Simulation summary

| Compound | Symmetry | Functional | Unscreened Drude plasma frequency ħω_p [eV] | Lowest principal unscreened plasma frequency [eV] | Lowest plasmon energy [eV] | Localized surface plasmon resonance quality factor −ε1/ε2 at 633 nm | Absorptance averaged over the solar spectrum in the opaque limit [%] | VLT (10 nm film) [%] |
|---|---|---|---|---|---|---|---|---|
| Mg2Rh5GaP2 | P4/mbm, No. 127 | r2SCAN | 3.94 | 2.36 | 19.89 | 0.03 | 44 | 31 |